Calculated properties

Crystal	Space group	Method	Remark	Formation energy [eV per atom]
TaNbMo2	Pmmm	PET-OMat-S (machine-learned potential)	-	-0.08
CdCo2O4	Pmmn	PBE	-	-1.02
Na2Be3S4	P-6m2	rSCAN	doubtful: it includes the strain energy of another functional's geometry	-1.13
potassium hexaiodoplatinate(IV) (K2PtI6)	Fm-3m	PET-OMat-S (machine-learned potential)	-	-0.89
Hf2S3Te	Ima2	r²SCAN	doubtful: it includes the strain energy of another functional's geometry	-1.59
Na2H2SbCl	Pm	PET-OMat-S (machine-learned potential)	-	-0.55
HfTa2O6	I4/mmm	r²SCAN	doubtful: it includes the strain energy of another functional's geometry	-2.96
PtZn3Se3Te	P4/mmm	PBEsol	-	-0.29
AgGaSeTe	P4mm	r²SCAN	doubtful: it includes the strain energy of another functional's geometry	0.11
Sn2CGe	P3m1	PET-MAD-S 1.6 (machine-learned potential)	-	0.63
PNbS4	I-4	MACE-MPA-0 (machine-learned potential)	-	-0.33
Cd3ZnSe2Te2	P3m1	PBEsol	-	-0.39
GaTaCGe	P3m1	PBEsol	doubtful	0.55
TeCrO6	Amm2	r²SCAN+rVV10	-	-1.16
Ga3Al2N3Sb2	R3m	PBE	doubtful: it includes the strain energy of another functional's geometry	-0.26
Al8As7Sb	Pmm2	PET-OMat-S (machine-learned potential)	-	-0.43
LaTiO2Te	P4/mmm	r²SCAN	-	-2.06
Pb2NbSnS6	P4/mmm	MACE-MPA-0 (machine-learned potential)	-	-0.32
Hg2Zn2S3Se	P3m1	PBE+D3(BJ)	doubtful: it includes the strain energy of another functional's geometry	-0.49
Ga2NP	P3m1	r²SCAN+D3(BJ)-ATM	-	-0.03
In2MnSnTe4	I-42m	PBEsol	-	-0.11
Zr2Nb3N5	R-3m	PBEsol	doubtful: it includes the strain energy of another functional's geometry	-1.46
Sn7C	Cm	r²SCAN	-	0.44
Mg2Pb2TeSe3	R3m	PBE	-	-0.73